Computed values

Mo₃Ru₃Ge₂Si [No. 174] by DFT (PBEsol) -> volumetric mass density 9.831 g/cm³, ⟨dNN⟩ 2.461 Å, lattice parameter along the a axis 6.196 Å, lattice constant c 3.883 Å, Ru-site bond length averaged over the 12 nearest neighbours 2.726 Å
Hf₂TiN₃ [No. 139] by DFT (PBEsol) -> volumetric mass density 11.43 g/cm³, ⟨dNN⟩ 2.168 Å, lattice parameter along the a axis 3.127 Å, lattice constant c 13.28 Å, Ti-site bond length averaged over the 6 nearest neighbours 2.211 Å
ErS [No. 216] by DFT (PBE) -> volumetric mass density 5.492 g/cm³, ⟨dNN⟩ 2.695 Å, lattice parameter along the a axis 6.224 Å, minimum pair distance r_min around Er sites 2.695 Å; vs measured: ErS (Fm-3m): density = 8.38 g/cm³
CuSO₄ [No. 216] by DFT (PBE) -> volumetric mass density 2.146 g/cm³, ⟨dNN⟩ 1.559 Å, lattice parameter along the a axis 7.905 Å, Cu-site bond length averaged over the 4 nearest neighbours 1.940 Å; vs measured: CuSO4 (chalcocyanite, Pnma): density = 3.89 g/cm³ (calculated from the cell, X-ray cell)